First-principles data

Formula, System, Theory, Remark, Total electron-impact ionization cross section Q_ion(50 eV) [Å²], Total electron-impact ionization cross section Q_ion(70 eV) [Å²], Total electron-impact ionization cross section Q_ion(100 eV) [Å²], Total electron-impact ionization cross section Q_ion(200 eV) [Å²], Total electron-impact ionization cross section Q_ion(500 eV) [Å²], Total electron-impact ionization cross section Q_ion(1000 eV) [Å²]
gaseous Mg(EtCp), name: (ethylcyclopentadienyl)magnesium, binary-encounter-Bethe (BEB) theory on Hartree-Fock orbitals with an ωB97M-V threshold, not checked against measurements, 18.7, 19.2, 18.3, 14.1, 8.11, 4.88